At the r2SCAN on HSE06 geometries level, the complex formed by a hafnium-for-silicon substitution and an aluminum-for-silicon substitution (Hf$_{\mathrm{Si}}$–Al$_{\mathrm{Si}}$) in quartz (silica) (space group #154) (charge 0, spin 1/2, about C1 symmetry, nucleus: Si with 4 O at 1.60 to 1.62 Å, 5.46 Å from the atom with the most spin) (remark: HSE06, which gave the structure, may spread the hole too far) shows a net spin on the atom (in its Voronoi cell) of 0.000 electrons.
According to RPBE, Ru at the coincidence interface of Ir(111) with Ti(0001) (one solute atom per 1.02 nm², matched at 16:13 surface cells, rotated by 13.9°, Ti strained by 2.7% and 2.7%) (remark: not checked against measurements; an idealized interface, with no sites tried inside the Ti; the interface's composition is only metastable; a lower structure may exist) has a segregation energy from a substitutional site in bulk Ir (negative if bound) (most stable site) of 0.04 eV.
According to ωB97M-V/SMD//B3LYP-D4, the aqueous oxidation of the Ge-Si bond of Ge(OH)-Si at a corner of a ten-atom cage cut from silicon and capped with H, as on a (111) face, with Si elsewhere (a cluster model of SiGe) by H2O2 (3 further explicit waters, etchant at 1 mol/L, multistep oxidation) (remark: this method missed its lab check) has a Gibbs energy of the reactant complex relative to the separated reactants (25 °C) of 19.4 kJ/mol, a Gibbs energy of the first transition state relative to the separated reactants (Si-O forms and 3 H transfers, 25 °C) of 78.3 kJ/mol, a Gibbs energy of the first intermediate relative to the separated reactants (with the bond whole, 25 °C) of 68.6 kJ/mol, a Gibbs energy of the second transition state relative to the separated reactants (Ge-Si breaks, 25 °C) of 81.8 kJ/mol, a Gibbs energy of the second intermediate relative to the separated reactants (with the bond broken and nothing in its place, 25 °C) of 54.6 kJ/mol and a Gibbs energy of the third transition state relative to the separated reactants (Ge-O forms, O-O breaks and 2 H transfers, 25 °C) of 86.5 kJ/mol.
At the DFT-r2SCAN level, Pd migration by the vacancy mechanism in IrO2 (space group P42/mnm) (on Ir's site, paired with a vacancy of Ir) (remark: a structure wasn't relaxed in its final electronic state) shows a Bader charge of Pd (at the transition state) of 1.44 e, a magnetic moment of Pd (at the transition state) of 0 μB, a relaxation volume (at the transition state) of 2.0 Å³ and a shortest Pd-O distance (at the transition state) of 1.96 Å.
At the dielectric-dependent r2SCAN hybrid on r2SCAN geometries level, Be_Ga at the As core of the vacancy-type Frank partial in gallium arsenide (space group #216) (Burgers vector 1/3⟨111⟩, line along ⟨110⟩, fault plane (111), lowest core structure found, one defect per 16.0 Å of line) (remark: the same calculation in r2SCAN missed its lab check in Si; includes the potential of a charged line, which depends on the cell) shows a binding energy to the dislocation (positive if they attract, charge -1) of 0.05 eV.
At the r2SCAN+rVV10 level, a shorted MIM capacitor with a wurtzite Al$_{0.67}$Sc$_{0.33}$N(0001) dielectric and Pt(111) electrodes (8 cation planes thick, ordered alloy with zigzag chains of the rarer cation, fcc Pt strained to fit the film, abrupt single-domain model, polarized from bottom to top, with one added H atom in the layer of cation plane 2 from the bottom, one per 55 Å², neutral cell) (remark: not checked against measurements) shows a distance from the added H to the nearest Sc (after relaxation) of 2.20 Å, a distance from the added H to the nearest N (after relaxation) of 1.03 Å and a distance from the added H to the nearest Al (after relaxation) of 2.14 Å.
According to RPBE on rescaled r2SCAN geometries, an excess chlorine atom in a-Ta$_4$N (in one cell, at the highest saddle of the easiest endless path, with nearby atoms Ta 2.30, Ta 2.30, Ta 2.41, Ta 2.51, Ta 2.79, Ta 2.80 Å away, without zero-point energy) (remark: not checked against measurements; a most stable site has a host atom moved to another place, and a lower one may have been missed; for H in metallic glasses such barriers are mostly above the measured ones; a learned potential made the glass) has an activation energy of diffusion of 3.42 eV.
At the LAK on r2SCAN geometries level, an O atom (bonded to 3 In and 1 Zn; 2.79 Å from the defect) at an O vacancy with one H 2.7 Å away (charge -1; as H on metal; the missing O was bonded to 3 In and 1 Zn; the metals nearest to the vacant site are In at 1.5 Å, In at 2.1 Å, Zn at 2.2 Å, In at 2.4 Å and In at 3.7 Å) in In-Zn-O in the amorphous phase (In:Zn at. ratio 2:1) (remark: such values missed their lab check; a learned potential made the glass; it may ionize in a larger cell; metals trap two of the electrons, and in HSE06 such forms are almost never as stable as charge +1) shows a quadrupole coupling C_Q of ¹⁷O of -1.95 MHz.
According to HSE06-D3(BJ)//r2SCAN+rVV10, the reaction C3H8(g) → CH(CH3)2* + H* (dissociative adsorption; CH(CH3)2 goes to the Ga atom and H to the N atom) at two bonded surface atoms (bare Ga and bare N) on GaN(11-20) (clean surface) (1.14 nm² cell) (remark: not checked against measurements) has an adsorption energy before reaction (negative if bound) of -0.56 eV and a reaction energy (from the separated reactants to the product) of -0.95 eV.
At the r2SCAN+rVV10 level, a single W atom adsorbed on V(110) (remark: this method missed its lab check on barriers; the slab's magnetism may be an artefact) shows a hopping diffusion barrier in the easiest direction of 0.399 eV.
At the PBEsol ΔSCF on r2SCAN+rVV10 geometries level, a Hf atom (in C4H12HfN2; bonded to 2 N, and to 3 O of the surface) of the adsorbed product of the step Hf(NMe2)3* → Hf(NMe2)2* + NMe2* (earlier: Hf(NMe2)4 dissociates at its bond to NMe2) on bare monoclinic HfO2(-111) (coverage 0.76 per nm²) (remark: not checked against measurements; the product may have lower forms; less sure for a transition metal in a compound) shows a core-level Hf 4f7/2 binding-energy shift (relative to Hf bonded to 4 N in gaseous Hf(NMe2)4) of 0.62 eV.
At the DD-r2SCAN level, the complex formed by a zirconium-for-aluminum substitution and a zirconium-for-aluminum substitution (Zr$_{\mathrm{Al}}$–Zr$_{\mathrm{Al}}$) in 2H-aluminum nitride (in its lowest form at each charge) (remark: not checked against measurements) shows a lowest principal value of the elastic dipole (positive if it expands the crystal) (charge +1, Fermi level at the valence band top) of 22.1 eV, a middle principal value of the elastic dipole (positive if it expands the crystal) (charge +1, Fermi level at the valence band top) of 26.7 eV and a highest principal value of the elastic dipole (positive if it expands the crystal) (charge +1, Fermi level at the valence band top) of 27.1 eV.
At the spin-polarized r2SCAN+rVV10 on geometries relaxed without spin level, a zero-bias junction of FE HfO$_2$(001) (Pca2_1) with Ti-terminated TiN(111) on both sides (8 cation planes thick, rock-salt TiN strained to fit the film, abrupt single-domain model, polarization counted from cubic fluorite, with 1/2 O removed and 1/2 F added for each outermost cation at its top interface) (remark: not checked against measurements) shows an energy difference between the polarities (polarized up minus down) of -0.21 J/m².
According to HISS, a-ZrO$_2$/a-SiO$_2$ interface with a nearby oxygen vacancy (5.6 Å into the amorphous SiO2 from interface 2, at a site bonded to 2 Si) (remark: one site in one model; a metastable level in HSE06; includes a wider rearrangement of the stack; not converged with the cell's size; the same calculation in HSE06 missed its lab check) has a transition level above valence band of amorphous ZrO2 (+2/+1) of 3.60 eV.
According to DD-r2SCAN, the complex formed by a silicon-for-yttrium substitution and a calcium-for-yttrium substitution (Si$_{\mathrm{Y}}$–Ca$_{\mathrm{Y}}$) in cubic yttrium oxide (in its lowest form at each charge) (remark: not checked against measurements) has a relaxation volume (charge 0) of -10.4 Å³, a slope of the formation energy with tensile biaxial strain in the (001) plane (charge 0, minimum over orientations) of 42 meV/%, a slope of the formation energy with tensile biaxial strain in the (001) plane (charge 0, maximum over orientations) of 138 meV/%, a slope of the formation energy with tensile strain under uniaxial stress along [110] (charge 0, minimum over orientations) of 1 meV/% and a slope of the formation energy with tensile strain under uniaxial stress along [110] (charge 0, maximum over orientations) of 58 meV/%.
According to DFT-PBEsol, a perovskite-type SrZrO$_3$/BaZrO$_3$ superlattice with (110) interfaces (1 and 1 cation planes in turn, stress-free, space group P42/nmc, pseudocubic axes a ≤ b) (remark: not checked against measurements; its symmetry isn't settled) has a lattice constant a of 4.135 Å, a lattice constant b of 4.135 Å, a lattice constant c of 4.138 Å, a volume per formula unit of 70.77 Å³ and a mean bond angle at the anions that join octahedra of 161.4 degrees.
At the ωB97M-V/SMD//B3LYP-D4 level, Si-H scission by HF$_2$⁻ (aq., Si(OSiH$_3$)(SiH$_3$)$_2$-H cluster for native Si oxide) (3 further explicit waters, etchant at 1 mol/L, associative path) (remark: this method missed its lab check; the change with temperature is unreliable) shows a Gibbs energy barrier at 80 °C (largest rise from the reactants or any minimum reached first) of 73.9 kJ/mol and a log10 of the Eyring rate per bond in s⁻¹ (80 °C, 1 mol/L of etchant) of 1.9.
At the harmonic transition-state theory on r2SCAN+rVV10//rev-vdW-DF2 level, the bond-breaking step MoO$_2$I$_2$* → MoOI$_2$* + oxygen adatom on molybdenum (321) with a preadsorbed CO density of 7.2 nm⁻² (1.11 nm² cell) (remark: the same calculation in rev-vdW-DF2 missed its lab check on clean surfaces' barriers; the saddle has no imaginary mode on a rigid slab; the surface itself rearranges; the layer rearranges into a higher form than its reference, and a lower one may exist; may be too fast, as any rise to the separated fragments isn't counted) shows a log10 of the reaction probability per collision from the gas (300 °C, if the layer doesn't block it) of 0.0.
At the rev-vdW-DF2 level, the reaction Ru(cymene)(chd)* + O* → Ru(cymene)* + cyclo[CH(O)CH2CH2CHCHCH]* on Ru(10-11) (chd: 1,3-cyclohexadiene, cymene: p-cymene) (remark: this method missed its lab check; the path may rise further; a much lower path may exist; only an estimate, as no saddle converged) shows an activation barrier from the separately adsorbed reactants of 1.90 eV.
At the r2SCAN+rVV10 level, isolated H adatom on an h-BN monolayer shows a distance to the nearest N atom (at the easiest hop's saddle) of 2.93 Å, a height above the clean surface's outermost atom (at the easiest hop's saddle) of 2.62 Å, a Bader charge (at the easiest hop's saddle) of 0.00 e and a magnitude of its Hirshfeld spin moment (at the easiest hop's saddle) of 0.90 μB.
According to ωB97M-V/SMD//B3LYP-D4 with no outer waters, the aqueous [Zr(C$_7$H$_3$NO$_4$)(OH)$_2$(H$_2$O)$_2$] complex (pentagonal bipyramidal, singlet, ligand bound by 2 carboxyl O and 1 ring N; ligand, in any protonation state: dipicolinate) has a HOMO energy of -10.209 eV, a LUMO energy (may be a diffuse state) of -0.169 eV, a continuum solvation energy of -177.2 kJ/mol and a dipole moment of 8.26 D.
At the HSE06-D3(BJ) on r2SCAN+rVV10 geometries level, a bilayer of BiTeBr (Te-Bi-Br from the bottom) sliding from AbC AbC to AbC BcA stacking (sites lettered from the bottom, anions in capitals) (remark: not checked against measurements) shows a change in the electrostatic potential step (vacuum above minus below) of 23.5 mV and a switchable 2D polarization (half the magnitude of the change in the vertical dipole per area) of 0.104 pC/m.
According to B3LYP-D4/C-PCM, the transition state in the aqueous oxidation of the Ge-H bond of Ge(SiH3)3-H (a cluster model of SiGe) by H2O2 with HCl (3 further explicit waters, etchant at 1 mol/L, its parts already together, one-step oxidation; at this point: Ge-O forms, H-O forms, Ge-H breaks, O-O breaks and H transfer) has a Ge-H distance (bond to the leaving group) of 1.620 Å, a magnitude of the imaginary frequency of 777 cm-1, a Ge-O distance (forming bond) of 3.035 Å and an angle between the forming bond and the bond to the leaving group of 11 degrees.
According to r2SCAN+rVV10//rev-vdW-DF2, the transfer of one hydrogen atom from N$_2$H$_4$* to the surface, leaving NH$_2$NH*, on Ir(111) initially covered with 1.2 EtCp groups/nm² (1.61 nm² cell) (remark: the same calculation in rev-vdW-DF2 missed its lab check on clean surfaces' barriers) has an activation barrier from the adsorbed reactant of 0.72 eV and a reverse activation barrier from the separately adsorbed products of 0.95 eV.
At the r2SCAN+rVV10//rev-vdW-DF2 level, the dissociation of adsorbed HCOOH to adsorbed HCOO and H on Rh(111) with 1.9 preadsorbed acetylacetonate ligands per nm² (1.57 nm² cell, acac: acetylacetonate) (remark: the same calculation in rev-vdW-DF2 missed its lab check on clean surfaces' barriers; the slab's lower magnetic state isn't used; the clean surface's value is doubtful; the clean surface's cell may differ in width) shows an energy of the transition state less that on the clean surface, both relative to the gas of -0.21 eV.
At the DFT-r2SCAN level, an O atom (bonded to 1 In, 1 Ga and 2 Zn; 3.97 Å from the defect) at an O vacancy holding one H (charge -1; as H on metal; the missing O was bonded to 2 In, 1 Ga and 1 Zn; nearest metals Zn at 2.0 Å, Ga at 2.1 Å, In at 2.3 Å, In at 2.5 Å and In at 3.2 Å) in amorphous mixed oxide of indium, gallium and zinc in the atomic proportions 3:1:1 (remark: not checked against measurements; a learned potential made the glass; it may ionize in a larger cell; metals trap two of the electrons, and in HSE06 such forms are almost never as stable as charge +1; without the cell's charged background, about 0.2 eV higher per unit of positive charge; with the core hole its sign may differ) shows an initial-state O 1s binding-energy shift (relative to its element's mean in the defect-free film) of -0.14 eV and an initial-state O 1s binding-energy shift (relative to the same atom without the defect) of -0.19 eV.
At the r2SCAN ΔSCF on r2SCAN+rVV10 geometries level, an O atom (in OH; bonded to H, and to Si of the surface) of reacted H2O (split into OH (on Si) and H (on C)) on bare (11-20) face of 4H-SiC (coverage 0.93 per nm²) (remark: not checked against measurements; other products may be lower) shows a core-level O 1s binding-energy shift (relative to O bonded to 2 H in gaseous H2O) of -3.36 eV, an initial-state part of the O 1s shift (relative to O bonded to 2 H in gaseous H2O) of -0.08 eV and a final-state (screening) part of the O 1s shift (relative to O bonded to 2 H in gaseous H2O) of -3.28 eV.
At the r2SCAN+rVV10 on rescaled r2SCAN geometries level, B trapped at a vacancy of C in NbC (space group Fm-3m) (B next to 6 Nb, including the vacancy's formation, B taken from B2H6 with release of H2, removed C referred to the pure element) (remark: not checked against measurements; the defect's cell may have distorted, which slightly raises its energy) shows a solution energy (without zero-point energy) of 0.22 eV and a solution energy (with zero-point energy from r2SCAN) of -0.10 eV.
According to optB88-vdW//rev-vdW-DF2, SiH$_3$SiH$_2$ on the Si-terminated (10-12) surface of NbSi$_2$ precovered with 9.1 Cl/nm² (1.53 nm² cell) (remark: the same calculation in rev-vdW-DF2 missed its lab check on clean surfaces; the surface itself rearranges; the layer rearranges into a higher form than its reference, and a lower one may exist; an adsorbed state may be short-lived; the layer has a lower arrangement that the search missed; the search may have missed a lower arrangement of the layer; may include a further rebuilding of the surface; the clean surface was searched harder than the layer) has a change in adsorption energy from the clean surface (positive if weaker) of 1.14 eV.
At the ωB97X-D3(BJ) level, the transition state of the gas-phase protolysis AlFI2 + HI → AlI3 + HF (singlet path) shows a H-F distance (forming bond) of 1.29 Å and a H-F Mayer bond order (forming bond) of 0.28.
According to DFT-PBEsol, perovskite BaTiO3 with 4 La for Ba and 4 Al for Ti in 8 formula units (one quasi-random cell, stress-free, space group Cc) (remark: not checked against measurements) has a lowest zone-center optical phonon (40-atom cell, no LO-TO splitting) of 42 cm-1 and a highest zone-center optical phonon (40-atom cell, no LO-TO splitting) of 804 cm-1.
According to HSE06 on r2SCAN geometries, a Zn atom (bonded to 5 O at 2.04 to 2.25 Å) in amorphous mixed oxide of indium, gallium and zinc in the atomic proportions 1:3:6 (defect-free, quenched sample 6) (remark: such values missed their lab check; a learned potential made the glass) has a quadrupole coupling C_Q of ⁶⁷Zn of 28.4 MHz.